Calculated properties

According to harmonic transition-state theory on RPBE//rev-vdW-DF2, the reaction MoF6* + H* → MoF5* + HF* on Mo(111) (remark: only an estimate, as no saddle converged; further bonds break past the saddle) has a log10 of the forward rate constant in s⁻¹ (200 °C, per site at unit coverages) of 4.9, a log10 of the forward rate constant in s⁻¹ (300 °C, per site at unit coverages) of 6.0, a log10 of the forward rate constant in s⁻¹ (400 °C, per site at unit coverages) of 6.8 and a log10 of the backward rate constant in s⁻¹ (300 °C, per site at unit coverages) of 6.7.
At the harmonic transition-state theory on RPBE//rev-vdW-DF2 level, the Langmuir–Hinshelwood step RuCl2(CO)3* + AlH3* → RuCl(CO)3* + AlH3Cl* on Ru(0001) (remark: the saddle has no imaginary mode on a rigid slab; the saddle is mainly another motion than the bond's breaking) shows a log10 of the forward rate constant in s⁻¹ (200 °C, per site at unit coverages) of 6.2, a log10 of the forward rate constant in s⁻¹ (300 °C, per site at unit coverages) of 7.3, a log10 of the forward rate constant in s⁻¹ (400 °C, per site at unit coverages) of 8.0 and a log10 of the backward rate constant in s⁻¹ (300 °C, per site at unit coverages) of -3.0.